DFT results

crystal, symmetry, system, theory, lattice thermal conductivity (a) [W/(m K)], lattice thermal conductivity (b) [W/(m K)], lattice thermal conductivity (c) [W/(m K)]
V2SiO5, Fddd, at 300 K, r2SCAN+U, 17, 16, 6.7